Simulation summary

Sn3SeS5, two-dimensional (2D) nanosheet; PBE+D3(BJ) (remark: doubtful: it includes the strain energy of another functional's geometry); mixing energy relative to isostructural SnSe2 and SnS2 sheets: 2.304 meV/atom